At the GGA-PBEsol level, a Re-for-Zn substitution in ilmenite-type ZnGeO₃ (1 in 8) (remark: doubtful: the moment doesn't fit the electron count, so bands are partly filled on this k-mesh) shows a net spin moment of the cell of 1.518 μB and a largest spin moment on one atom of 0.920 μB. At the r2SCAN+rVV10 level, a Hg-for-Ga substitution in Cr₂GaC MAX phase (1 in 8) (remark: doubtful: the cells may be in different spin or electronic states, so their differences needn't come from the stated change) shows a substitution energy of 0.11 eV. According to r2SCAN+SOC, Sn substituting for Si (next to 3 Pd, 1 Si and 5 Ti) in Ti2PdSi2 in C2/m (1 in 12) has a density of states within about 0.4 eV of the Fermi level of 0.589 states/eV per atom. At the r²SCAN level, a neutral vacancy on the N sublattice (site 1 of 7) in Sc₃InAl₃N₇ in Cm, #8 (42-atom cell) shows a mean outward shift of the defect site's first shell of neighbours of 0.053 Å and a largest shift of a host atom of 0.286 Å. At the GGA-PBEsol level, MnNi₅ in P-62m, #189 shows a transverse speed of sound in a polycrystal of 3.149 km/s and an elastic Debye temperature of 476.3 K. According to GGA-PBEsol, CsInVCl₆ in P312, #149 (remark: not the ground state) has an electron effective mass of 0.89 m_e. According to r²SCAN, the (10-10) facet of Hf₆CuAs₂ in P-62m, #189 (6.3 Å film) has a density of states within about 0.2 eV of the Fermi level of 1.193 states/eV per atom. At the HSE level, an O-for-F substitution (2-fold site) in YCoF₅ in C2/c, #15 (1 in 20) (remark: doubtful) shows a calculated widest gap near the Fermi level of 3.119 eV. At the GGA-PBEsol level, a neutral vacancy on the Pt sublattice (site 4 of 5) in TiPt₁₂Sn₃ in P4/mmm, #123 (32-atom cell) shows a density of states within about 0.4 eV of the Fermi level of 0.355 states/eV per atom. According to HSE, Cu substituting for Ta in L12 TaRh3 in Pm-3m (1 in 8) has a density of states within about 0.4 eV of the Fermi level of 0.430 states/eV per atom. At the HSE level, the (11-20) facet of ScPd₂AgGa₂ in P-3m1, #164 (8.8 Å film) (remark: doubtful: it includes the strain energy of another functional's geometry) shows a surface energy of 1.29 J/m2. At the vdW-DF2 level, the (10-10) facet of Mg₂Ga in P-62m, #189 (18.7 Å film) shows a work function of 3.77 eV.